Calculated properties

When a defect pair of a magnesium atom occupying a zirconium lattice site and a titanium atom occupying a zirconium lattice site in monoclinic zirconium dioxide (charge -1, spin 1/2, about C1 symmetry, nucleus: Zr with 7 O at 2.03 to 2.26 Å, 2.21 Å from the atom with the most spin) is calculated with HSE06 hybrid DFT (remark: this charge is never the stable one; the isotropic part is numerically unsure by about 3 MHz; the isotropic part lacks core polarization), the A(⁹¹Zr) principal value (smallest in magnitude) is 10.7 MHz, the zirconium-91 principal hyperfine coupling (intermediate in magnitude) is 11.1 MHz and the ⁹¹Zr principal hyperfine coupling constant of largest magnitude is 12.8 MHz.